DFT results

DFT (PBEsol) predicts that Sr₄Se₃S [Pm-3m] has a V/N of 29.1 Å^3/atom. PET-MAD-S 1.6+D3(BJ) (machine-learned potential) predicts that zirconium(IV) iodide [P2/c] has a V/N of 40.2 Å^3/atom.